First-principles data

MACE-MPA-0 (machine-learned potential) gives rock-salt SnS in Fm-3m an energy relative to the Imm2 phase of 40.03 meV atom⁻¹.